Simulation summary

Compound & Case & Method & Remark & d_min(Si–Si) [Å] & Longest Si-Si bond distance [Å] & Surface–adsorbate Si–O bond length [Å] \\
\hline
dimerized Si(100) (2×1) with a monolayer of H, one on each dimer atom & surface Si atom (bonded to 3 Si, and to O of the adsorbate; level with the adsorbate-free surface's top heavy atom) beside reacted HCOOH (turned into CH3O2 (with H from the slab, on Si)), coverage 0.85 per nm² & r2SCAN+rVV10 & other products may be lower & 2.35 & 2.43 & 1.67 \\